First-principles data

Compound; Symmetry; Theory; Mean electron effective mass [m_e]
BeCd2Se3; P3m1; LDA; 0.10